{"compound": "AlGa3N4", "space_group": "P3m1", "method": "PET-OMat-S (machine-learned potential)", "remark": "doubtful: the cell and its end members may not have kept one structure", "AlN–GaN mixing energy (P63mc endmembers as reference) [meV per atom]": 5.742}